## LiAgF2 (Pmn21)
DFT (LDA) results
formation energy per atom: -2.21 eV/atom

## Re3WO12 (Pmm2, #25)
rVV10 results
remark: doubtful
formation energy per atom: -1.80 eV/atom